r²SCAN predicts that W$_4$Mo$_4$Cr (Fmmm, No. 69) has a density of states within about 0.2 eV of the Fermi level of 0.544 states/eV per atom.

HSE06 predicts that a thin film exposing the (110) face of NbRhAl$_2$ (approximately 8 Å thick, indexed in the unit cell of the ordered structure) has a density of states within about 0.2 eV of the Fermi level of 0.453 states/eV per atom.

TASK gives L12 ZrAl$_3$ (111) (Pm$\bar{3}$m, No. 221) (film 9.4 angstroms in thickness) a density of states within about 0.2 eV of the Fermi level of 0.268 states/eV per atom.

PBEsol predicts that YHf$_2$N$_3$ (11$\bar{2}$0) (P$\bar{3}$m1, No. 164) (film 9.7 angstroms in thickness) has a density of states within about 0.2 eV of the Fermi level of 0.454 states/eV per atom.

PBEsol gives Co$_2$PtNi$_4$ (010) (Imm2, No. 44) (film 8.7 angstroms in thickness) a density of states within about 0.2 eV of the Fermi level of 1.349 states/eV per atom, a spin polarisation near the Fermi level of -71.50 % and a largest spin moment on one atom of 1.943 μB.

r²SCAN predicts that MoNiAu$_2$ (110) (P4mm, No. 99) (film 3.9 angstroms in thickness) has a density of states within about 0.2 eV of the Fermi level of 0.697 states/eV per atom.

PBEsol predicts that Ta$_5$RhPt$_4$ (101) (P4/mmm, No. 123) (film 11.1 angstroms in thickness) has a density of states within about 0.2 eV of the Fermi level of 0.957 states/eV per atom.

TASK gives TiPt$_2$Cu (I4/mmm, No. 139) a density of states within about 0.2 eV of the Fermi level of 0.404 states/eV per atom and a mean Fermi velocity of 5.285 10⁵ m/s.

optB88-vdW predicts that TaVB$_4$ (11$\bar{2}$0) (P6/mmm, No. 191) (film 4.6 angstroms in thickness) has a density of states within about 0.2 eV of the Fermi level of 0.454 states/eV per atom.

PBEsol gives CaNi$_2$P$_4$ (010) (Fddd, No. 70) (film 4.6 angstroms in thickness) (remark: doubtful) a density of states within about 0.2 eV of the Fermi level of 0.462 states/eV per atom.

PBEsol gives CaAg$_2$Ga$_2$ (P4/nmm, No. 129) a density of states within about 0.2 eV of the Fermi level of 0.451 states/eV per atom.

WC gives Ag$_8$Cu (001) (C2/m, No. 12) (film 10.7 angstroms in thickness) (remark: doubtful) a density of states within about 0.2 eV of the Fermi level of 0.285 states/eV per atom.

HSE12s gives Sc$_4$PtNi$_3$ (11$\bar{2}$0) (R$\bar{3}$m, No. 166) (film 8.9 angstroms in thickness) (remark: doubtful) a density of states within about 0.2 eV of the Fermi level of 0.425 states/eV per atom.

PBEsol gives Pt$_2$CuIn$_4$ (11$\bar{2}$0) (R$\bar{3}$m, No. 166) (film 6.4 angstroms in thickness) a density of states within about 0.2 eV of the Fermi level of 0.517 states/eV per atom.

r²SCAN predicts that Ag$_4$CuIn (010) (Amm2, No. 38) (film 4.4 angstroms in thickness) has a density of states within about 0.2 eV of the Fermi level of 0.423 states/eV per atom.

LDA predicts that CuSnSb$_2$ (I$\bar{4}$2d, No. 122) has a density of states within about 0.2 eV of the Fermi level of 0.520 states/eV per atom.